Task: estimate the r2SCAN+rVV10 result for hexagonal CuMgP in P-62m.
Answer: average DOS within approximately ±0.2 eV of the Fermi level 0.013 states/eV per atom

Q: What does r2SCAN give for a neutral Ga-on-Pt antisite in SrPtGa6 in P4/mmm (32-atom cell) (remark: doubtful)?
A: The average DOS within approximately ±0.4 eV of the Fermi level is 0.243 states/eV per atom.

Q: What does PET-OMat-S (machine-learned potential) give for a neutral Fe-on-Ni antisite (Fe_Ni) in tetragonal Fe3Mn3NiPt in P4mm (32 atoms per supercell, pure elements as reference)?
A: The defect formation energy is 0.14 eV.

Task: estimate the HSE06 result for the (10-10) surface of Cs4RbCuSb2 in R-3m (9.1 Å film).
Answer: calculated bandgap energy 0.15 eV